{"formula": "stannite AZTS", "xc": "LDA", "remark": "doubtful: it includes the strain energy of another functional's geometry", "ΔHf [eV atom⁻¹]": -0.4}
{"formula": "GeSb2S4", "sg": "I-4m2", "xc": "revTPSS", "remark": "doubtful: it includes the strain energy of another functional's geometry", "ΔHf [eV atom⁻¹]": -0.2}
{"formula": "CsSnSb", "sg": "P63mc", "xc": "PBEsol", "ΔHf [eV atom⁻¹]": -0.4}
{"formula": "SrAu2GeS4", "sg": "I222", "xc": "LDA", "ΔHf [eV atom⁻¹]": -0.8}
{"formula": "CsTlF2", "sg": "Amm2", "xc": "HSE06", "ΔHf [eV atom⁻¹]": -2.2}
{"formula": "Gd4BiSbC4", "sg": "P4/mmm", "xc": "MACE-MPA-0 (machine-learned potential)", "ΔHf [eV atom⁻¹]": 0.2}
{"formula": "Pb3MgS4", "sg": "Pmm2", "xc": "PBEsol", "ΔHf [eV atom⁻¹]": -0.7}
{"formula": "AgSc3As2Te2", "sg": "P-4m2", "xc": "PET-MAD-S 1.6 (machine-learned potential)", "ΔHf [eV atom⁻¹]": -0.9}
{"formula": "Mg6ZnAl", "sg": "Amm2", "xc": "r2SCAN", "ΔHf [eV atom⁻¹]": 0.0}
{"formula": "Nb2MoS6", "case": "ultrathin sheet", "xc": "PBEsol", "ΔHf [eV atom⁻¹]": -1.0}
{"formula": "BaMoPO6", "sg": "P312", "xc": "SCAN", "remark": "doubtful: it includes the strain energy of another functional's geometry", "ΔHf [eV atom⁻¹]": -2.5}
{"formula": "Nb2WReS8", "sg": "Pm", "xc": "SG4", "remark": "doubtful: it includes the strain energy of another functional's geometry", "ΔHf [eV atom⁻¹]": -1.0}
{"formula": "Ti3MoGa2", "sg": "Cmmm", "xc": "r2SCAN+SOC", "ΔHf [eV atom⁻¹]": -0.5}
{"formula": "Cd5MgSe4Te2", "sg": "P3m1", "xc": "SOGGA", "ΔHf [eV atom⁻¹]": -0.5}
{"formula": "VWRu2Ni4Si10", "sg": "C2", "xc": "PBEsol", "ΔHf [eV atom⁻¹]": -0.4}
{"formula": "In3Ga4P4As3", "sg": "R3m", "xc": "r2SCAN", "ΔHf [eV atom⁻¹]": -0.4}